We ran PBEsol on the Rh-Ni-Cu-Al compound RhNiCu₃Al₅ (space group P4mm, no. 99) (ε_biax = -2% in the (100) plane) and found that its volume is 12.6 Å3/atom.
We ran HSE06+D3 on C28H18P6 (space group P-1) and found that its ρ_calc is 1.376 g cm⁻³, its mean nearest-neighbour distance is 1.240 Å, its lattice parameter along the a axis is 8.790 Å, its length of lattice vector b is 9.476 Å, its lattice constant c is 9.829 Å and its P-site bond distance averaged over the first neighbor shell is 1.523 Å.
We ran r²SCAN-L on WIrCoCu (space group F-43m) (at 4 GPa) and found that its magnetic moment per atom is 0.28 μ_B/atom.
We ran BEEF-vdW on Pb2CaNSb (space group P4/mmm) and found that its volume is 26.0 Å3/atom.